Computed values

formula  space group  case  method  remark  change in rigid work of separation per H atom relative to the pure crystal [eV]  maximum traction under rigid separation (estimated at the PBEsol peak-traction opening) [GPa]  estimated change in peak cohesive stress (σ_max − σ_max,pure)/σ_max,pure at the PBEsol peak-traction opening [%]
Fe  Im-3m  cleavage through a sheet of interstitial H in the (100) plane, 3.22 H per nm² or 1 per 4 primitive cells of the plane, neutral cell, cut between atomic planes 1.39 Å apart  RPBE on rescaled PBEsol geometries  not checked against measurements  -0.30  30.1  -0.3